1. Hf5Co2Pt (Fmmm, orthorhombic), Au-for-Pt substitution, substituted fraction x = 1/4: BEEF-vdW (remark: doubtful: it includes the strain energy of another functional's geometry) substitution energy 1.42 eV
2. Ta4TiC5 (R-3m, rhombohedral), B-for-C substitution (site 2 of 3), substituted fraction x = 1/20: HSE substitution energy 0.04 eV
3. NbPd3Zn2 (P4/mmm, tetragonal), Mo-for-Nb substitution, substituted fraction x = 1/4: GGA-PBEsol substitution energy 0.71 eV
4. ilmenite-type ZnSnO3 (R-3), Cr substituting for Sn, 1 in 8: HSE substitution energy -0.40 eV